First-principles data

Within r2SCAN, an O atom (bonded to 2 Ga and 2 Zn; 2.51 Å from the defect) at interstitial H (charge -1; as H on metal; nearest metals Zn at 1.7 Å, Ga at 1.8 Å, Zn at 2.2 Å, Ga at 2.9 Å and Ga at 3.1 Å) in a-InGaZnO$_{4}$ (low density, 5.53 g/cc) (remark: not checked against measurements; a learned potential made the glass; usually not the lowest form at this charge; without the cell's charged background, about 0.2 eV higher per unit of positive charge; with the core hole its sign may differ) is found to have an O 1s XPS binding energy shift (initial-state approximation) referenced to the mean of all O sites in the defect-free film of 0.51 eV and an initial-state oxygen 1s core-electron binding energy minus that of the same atom without the defect of -0.30 eV.